Calculated properties

* gaseous MoO2H2, name: dihydridodioxomolybdenum: binary-encounter-Bethe (BEB) theory on G0W0 levels//ωB97X-D3(BJ) (remark: not checked against measurements) peak total electron-impact ionization cross section 8.23 Å², electron energy at the peak of the ionization cross section 88 eV